Calculated properties

With band alignment (HSE06, as a correction to r2SCAN), we obtain for the (011) surface of Sr4La2Bi2Mg3NiTa2Sb2O24 (P-1) (against: InP) (remark: from the mean of two faces 1.0 eV apart; about 1.5 eV more on a face of like energy) a barrier for holes from InP by HSE06 of -0.18 eV and a limiting barrier from InP by HSE06 of -0.18 eV.